First-principles data

## a single Co adatom on Cu(100) with a quarter monolayer of N
r2SCAN+rVV10 results
remark: this method missed its lab check on metal adatoms; the added element's arrangement is assumed; one such structure, met by chance
adsorption energy from the free atom, once it has entered or rearranged the surface: -3.498 eV

## isolated Rh adatom at the A step of stepped Zn(0001) (square microfacet)
r2SCAN+rVV10 results
remark: this method missed its lab check on metal adatoms; one such structure, met by chance
adsorption energy from the free atom, once it has entered or rearranged the surface: -5.907 eV